DFT results

* model 4 of a 4H-SiC slab with SiO2-covered polar surfaces, C atom (bonded to 2 C at 1.27 to 1.33 Å with an angle of 165°; 1.1 Å from the defect's centre; 0.8 Å into the 4H-SiC from the interface at the Si face (0001) of 4H-SiC) at a regular C-C bond with added O (charge +2; 0.9 Å into the 4H-SiC from the interface at the Si face (0001) of 4H-SiC) in a stack: HSE06 (remark: one small model of the interface; atoms move off their sites; the passivant doesn't stay bonded at the defect; a bond of the stack has broken; the named bond stays whole, and another breaks) q_IAO(C) in the ground state 0.21 e